compound; symmetry; functional; heat of formation [eV atom⁻¹]
AlH6K2Li; Fm-3m; DFT-PBEsol; -0.31